BH3/Cu(111), clean surface (coverage 1.14 per nm², intact) was studied in RPBE, where its shortest bond from adsorbate B to surface Cu equals 2.17 Å.